Calculated properties

With r²SCAN+rVV10, we obtain for SnSb2Se3S (space group Immm) a net magnetization of 0.0 μB per atom.